Simulation summary

Rh5Ga2As in Pbam
functional: the RPA on a reaction (on r2SCAN's orbitals)
energy to give off solid Ga by the RPA: 1.52 eV per Ga atom